{"formula": "HfPt3", "sg": "R-3m, rhombohedral", "case": "(0001) face", "xc": "DFT-r2SCAN", "surface energy [J/m2]": 1.89}
{"formula": "Ge4ScTh", "sg": "Amm2, orthorhombic", "case": "(013) face", "xc": "DFT-r2SCAN", "surface energy [J/m2]": 1.04}
{"formula": "B2CeOsRu2", "sg": "Cmmm, orthorhombic", "case": "(100) face", "xc": "r²SCAN+rVV10", "surface energy [J/m2]": 2.71}
{"formula": "cristobalite-like GeSe2", "sg": "I-42d, tetragonal", "case": "(100) face", "xc": "r²SCAN+rVV10", "surface energy [J/m2]": 0.49}
{"formula": "B2Co2La", "sg": "I4/mmm, tetragonal", "case": "(001) face, spin polarization neglected", "xc": "DFT-r2SCAN", "surface energy [J/m2]": 1.59}
{"formula": "BaNiSn3", "sg": "I4mm", "case": "(100) surface, no spin", "xc": "DFT-PBE", "surface energy [J/m2]": 0.57}
{"formula": "L10 MnNi", "case": "(101) face", "xc": "DFT-PBE", "surface energy [J/m2]": 2.08}
{"formula": "B2 OsSi", "case": "(100) face", "xc": "DFT-PBE", "surface energy [J/m2]": 1.91}
{"formula": "O2Pb", "sg": "Fm-3m, cubic", "case": "(311) face", "xc": "r²SCAN+rVV10", "surface energy [J/m2]": 1.16}
{"formula": "antiperovskite Ca3OSn", "case": "(211) face", "xc": "r²SCAN+rVV10", "surface energy [J/m2]": 1.12}
{"formula": "WC-type ZrSe", "sg": "P-6m2", "case": "(10-10) surface", "xc": "DFT-r2SCAN", "surface energy [J/m2]": 1.49}
{"formula": "BaGa2Si2", "sg": "I4/mmm, tetragonal", "case": "(114) face", "xc": "DFT-r2SCAN", "surface energy [J/m2]": 0.53}